Simulation summary

sulphur (P3_121) by GGA-PBEsol -> directional harmonic mean hole mass ⟨1/mh*⟩⁻¹ 0.863 m_0
Sr3Hf2SnO9 (P-3m1) by WC -> directional harmonic mean hole mass ⟨1/mh*⟩⁻¹ 1.176 m_0
TiSiC2 (R3m), ε_biax = +2% in the (0001) plane, all other strains zero by WC -> directional harmonic mean hole mass ⟨1/mh*⟩⁻¹ 1.363 m_0
AlH3 (R-3c), +2% uniaxial strain along [0001] by GGA-PBEsol -> directional harmonic mean hole mass ⟨1/mh*⟩⁻¹ 1.052 m_0, E(ε) − E(0) 0.904 meV per atom, σ_uniaxial (tensile > 0) 2.325 GPa
β-NaFeO2-type zinc germanium dinitride, ε_biax = +2% in the (001) plane, all other strains zero by PBE+D3 -> directional harmonic mean hole mass ⟨1/mh*⟩⁻¹ 0.385 m_0, E(ε) − E(0) 11.07 meV per atom, mean biaxial stress (tension positive) 7.248 GPa
Cd7ZnSe8 (P3m1) by r²SCAN -> directional harmonic mean hole mass ⟨1/mh*⟩⁻¹ 0.285 m_0
In3Ga4AlSe8 (P3m1), ε = +2% along [1-100], all other strain components zero by PBE+D3(BJ) -> directional harmonic mean hole mass ⟨1/mh*⟩⁻¹ 0.172 m_0, E(ε) − E(0) 2.360 meV per atom, σ_uniaxial (tensile > 0) 1.516 GPa
Ga3P2As (Imm2) by LDA -> directional harmonic mean hole mass ⟨1/mh*⟩⁻¹ 0.172 m_0
KScHf2O6 (Amm2) by revPBE -> directional harmonic mean hole mass ⟨1/mh*⟩⁻¹ 1.853 m_0
cesium sodium yttrium fluoride (Fm-3m) by GGA-PBEsol (remark: doubtful) -> directional harmonic mean hole mass ⟨1/mh*⟩⁻¹ 5.933 m_0
indium sesquioxide (P3_121), (11-20) in-plane biaxial strain of +0.5% by GGA-PBEsol (remark: doubtful: the gap is so narrow that the bands may be inverted) -> directional harmonic mean hole mass ⟨1/mh*⟩⁻¹ 1.981 m_0
YTaO4 (P-4m2) by r²SCAN (remark: doubtful) -> directional harmonic mean hole mass ⟨1/mh*⟩⁻¹ 1.389 m_0
α-lanthanum metaborate, (001) in-plane biaxial strain of +2.4% by GGA-PBEsol -> directional harmonic mean hole mass ⟨1/mh*⟩⁻¹ 2.036 m_0, E(ε) − E(0) 5.235 meV per atom, mean biaxial stress (tension positive) 3.285 GPa
YScGa2N4 (Cm), external pressure of 6 GPa by GGA-PBE (remark: doubtful) -> directional harmonic mean hole mass ⟨1/mh*⟩⁻¹ 1.999 m_0
ScAlO3 (R3c) by GGA-PBEsol -> directional harmonic mean hole mass ⟨1/mh*⟩⁻¹ 1.088 m_0
γ-cuprous iodide (F-43m), (111) in-plane biaxial strain of -1.5% by GFN1-xTB (tight binding) -> directional harmonic mean hole mass ⟨1/mh*⟩⁻¹ 0.784 m_0, E(ε) − E(0) 3.798 meV per atom, mean biaxial stress (tension positive) -1.381 GPa [experiment: unstrained CuI (γ, F-43m): hole mass 1.4 m_e]
LaYAl2O6 (I-42m), (001) in-plane biaxial strain of +0.8% by GGA-PBEsol (remark: doubtful) -> directional harmonic mean hole mass ⟨1/mh*⟩⁻¹ 1.125 m_0
MgHgS2 (R3m) by LDA -> directional harmonic mean hole mass ⟨1/mh*⟩⁻¹ 0.244 m_0
GaAl4Sb5 (Cm), (100) in-plane biaxial strain of +2.4% by LDA -> directional harmonic mean hole mass ⟨1/mh*⟩⁻¹ 0.089 m_0
BaSrHf2O6 (P4/mmm), ε = +2% along [110], all other strain components zero by GLLB-SC (remark: doubtful) -> directional harmonic mean hole mass ⟨1/mh*⟩⁻¹ 1.393 m_0
MgZn5O6 (P31m), (0001) in-plane biaxial strain of -2.25% by LDA -> directional harmonic mean hole mass ⟨1/mh*⟩⁻¹ 0.574 m_0
KNa2AuO2 (Imm2) by GGA-PBE (remark: doubtful: the gap is so narrow that the bands may be inverted) -> directional harmonic mean hole mass ⟨1/mh*⟩⁻¹ 1.306 m_0
CaFCl (P4/nmm), (001) in-plane biaxial strain of +1.5% by LDA (remark: doubtful) -> directional harmonic mean hole mass ⟨1/mh*⟩⁻¹ 1.359 m_0
scandium orthotantalate (Pc), external pressure of 12 GPa by TPSS (remark: doubtful) -> directional harmonic mean hole mass ⟨1/mh*⟩⁻¹ 1.366 m_0
MgGeO2 (Cmc2_1) by GGA-PBE -> directional harmonic mean hole mass ⟨1/mh*⟩⁻¹ 0.989 m_0
Ga4Se3S (P3m1) by PBE+D3(BJ) -> directional harmonic mean hole mass ⟨1/mh*⟩⁻¹ 0.256 m_0
Cd4HfSnO8 (P2/m), ε_biax = +1% in the (010) plane, all other strains zero by GGA-PBE -> directional harmonic mean hole mass ⟨1/mh*⟩⁻¹ 1.726 m_0, E(ε) − E(0) 2.118 meV per atom, mean biaxial stress (tension positive) 2.787 GPa
germanium(IV) nitride (P31c), ε_biax = +2% in the (10-10) plane, all other strains zero by GGA-PBEsol (remark: doubtful) -> directional harmonic mean hole mass ⟨1/mh*⟩⁻¹ 1.400 m_0
titanium orthosilicate (P2) by r²SCAN (remark: doubtful) -> directional harmonic mean hole mass ⟨1/mh*⟩⁻¹ 2.247 m_0
tetragonal zirconium oxide by GGA-PBE (remark: doubtful) -> directional harmonic mean hole mass ⟨1/mh*⟩⁻¹ 1.531 m_0
zinc blende cadmium(II) sulfide (F-43m), (111) in-plane biaxial strain of -3% by LDA -> directional harmonic mean hole mass ⟨1/mh*⟩⁻¹ 0.239 m_0 [experiment: unstrained CdS (P63mc): hole mass 0.81 m_e (300 K)]
PbZnSSe (P3m1) by PBEsol+U -> directional harmonic mean hole mass ⟨1/mh*⟩⁻¹ 0.470 m_0